Simulation summary

Zn-site Cd in Y$_5$AgZn$_2$ (Fmmm) (1 in 8) was studied in OFR2 (remark: doubtful: it includes the strain energy of another functional's geometry), where its energy of substitution equals 0.3 eV.
In-site Cd in HfPdAgIn (F-43m) (1 in 8) was studied in HSE06 (remark: doubtful), where its energy of substitution equals 0.5 eV.
Pt substituting for Cu in Ag3Cu (P-6m2) (1 in 9) was studied in PBEsol (remark: doubtful), where its energy of substitution equals -0.6 eV.
Within HSE06, Ga-site Sn (9-fold site) in SrAu$_6$Ga$_4$ (P-6m2) (1 in 12) is found to have an energy of substitution of 0.3 eV.
Within optPBE-vdW, vanadium-site Mo in CsVCl$_6$ (F-43m) (1 in 4) is found to have an energy of substitution of 0.8 eV.
Within HSE06, As-site P (site 4 of 7) in Ga$_4$Al$_3$As$_7$ (Imm2) (1 in 14) is found to have an energy of substitution of -0.1 eV.
Within r2SCAN, Co-site Pt in UCo (I2$_1$3) (1 in 16) is found to have an energy of substitution of -0.6 eV.
Nb-site Sn in Ca$_2$Nb$_2$O$_7$ (Fd-3m) (1 in 8) was studied in PBEsol, where its energy of substitution equals 4.9 eV.
Ca-site Bi (site 1 of 3) in breyite (CaSiO$_3$) (1 in 6) was studied in LDA (remark: doubtful: it includes the strain energy of another functional's geometry), where its energy of substitution equals 7.2 eV.
Within HSE06, Sn-site As (site 3 of 8) in Sn$_8$Ge$_7$Si (P1) (1 in 16) (remark: doubtful: it includes the strain energy of another functional's geometry) is found to have an energy of substitution of 0.6 eV.
Within vdW-DF2, Ge-site Ga in CaNiGe (P4/nmm) (1 in 8) is found to have an energy of substitution of 0.1 eV.
Hf-site Na in HfNb$_2$C$_2$ (C2/m) (1 in 7) was studied in HSE06, where its energy of substitution equals 4.9 eV.
Within r2SCAN, C-site B (site 2 of 7) in TiHf$_5$NbC$_7$ (Cm) (1 in 21) is found to have an energy of substitution of 1.0 eV.
Zr-site Mo in CdI2-type ZrTe$_2$ (1 in 9) was studied in HSE06 (remark: doubtful: it includes the strain energy of another functional's geometry), where its energy of substitution equals 2.9 eV.
Ba-site K (site 1 of 2) in Ba$_2$PtCu (R3m) (1 in 14) was studied in HSE06, where its energy of substitution equals 0.9 eV.
Within r²SCAN+D3(BJ), Se-site Br (site 4 of 6) in HfZr$_3$Se$_6$Te$_2$ (Cm) (1 in 24) is found to have an energy of substitution of -0.1 eV.
Pb-site Au (site 1 of 6) in Pb$_6$SSe$_3$Te$_2$ (Pmm2) (1 in 24) was studied in MACE-MPA-0 (machine-learned potential), where its energy of substitution equals 1.2 eV.
Ta-site Zr (site 2 of 2) in SrTa$_4$O$_{11}$ (P6$_3$22) (1 in 8) was studied in mBEEF (remark: doubtful: it includes the strain energy of another functional's geometry), where its energy of substitution equals 0.6 eV.
Pt-site Zn (site 1 of 5) in Pt$_7$Ag$_5$ (Pmm2) (1 in 21) was studied in r²SCAN+SOC (remark: doubtful: it includes the strain energy of another functional's geometry), where its energy of substitution equals -0.8 eV.
Within WC, Al-site Zn (site 2 of 2) in Al$_2$PSb (Pmc2$_1$) (1 in 16) (remark: doubtful: it includes the strain energy of another functional's geometry) is found to have an energy of substitution of 1.0 eV.
Al-site Zn (next to 8 Ni) in Ni$_3$CuAl$_4$ (Pmmm) (1 in 16) was studied in PBEsol, where its energy of substitution equals 0.7 eV.
Nb-site Hf (next to 2 Cu and 12 Nb) in Nb$_3$Cu$_2$ (I4/mmm) (1 in 15) was studied in rMS-RPBEl (remark: doubtful: it includes the strain energy of another functional's geometry), where its energy of substitution equals 0.5 eV.
Cu substituting for Ir in IrRh (R-3m) (1 in 16) was studied in HSE06 (remark: doubtful: it includes the strain energy of another functional's geometry), where its energy of substitution equals 0.2 eV.
Within r²SCAN+D3(BJ)-ATM, Ta-site Cd in trirutile-type MgTa$_2$O$_6$ (1 in 8) is found to have an energy of substitution of 12.6 eV.
Within LDA, Ga-site Al (9-fold site) in CaNiGa$_6$ (P4/mmm) (1 in 24) (remark: doubtful: it includes the strain energy of another functional's geometry) is found to have an energy of substitution of -0.2 eV.
Within SCAN+rVV10, F-site Cl (site 2 of 2) in Sr$_2$ZnTe$_2$F$_2$ (P-4m2) (1 in 8) (remark: doubtful: it includes the strain energy of another functional's geometry) is found to have an energy of substitution of 3.0 eV.
Vanadium-site Cr in Ca$_3$VN$_3$ (Cmcm) (1 in 4) was studied in PET-OMat-S (machine-learned potential), where its energy of substitution equals 0.9 eV.
Within PBEsol, O-site S (next to 2 Ca and 2 Sn) in perovskite CaSnO$_3$ (1 in 24) is found to have an energy of substitution of 3.6 eV.
Within rev-vdW-DF2, Ag substituting for Pd (13-fold site) in Pd3B (Pnma) (1 in 24) (remark: doubtful: it includes the strain energy of another functional's geometry) is found to have an energy of substitution of 0.7 eV.
Within r²SCAN-L, Ti-site Ta in B11 TiAg (1 in 16) (remark: doubtful: it includes the strain energy of another functional's geometry) is found to have an energy of substitution of 0.5 eV.
Si-site Sb in LaAuZn$_2$Si (C2) (1 in 5) was studied in PBEsol, where its energy of substitution equals 0.0 eV.
Al-site Cr in B8 AlAs (1 in 18) was studied in PBEsol, where its energy of substitution equals 0.5 eV.